At the HISS level, W on Ga's site with added H near the interface of amorphous HfO2 on amorphous InGa3Zn2O8 (5.8 Å into the amorphous InGa3Zn2O8 from interface 1) (remark: one site in one model; the glass itself may hold the carrier; includes a wider rearrangement of the stack; the same calculation in HSE06 missed its lab check) shows a (+4/+3) charge transition level above the a-InGa<sub>3</sub>Zn<sub>2</sub>O<sub>8</sub> VBM of 2.90 eV.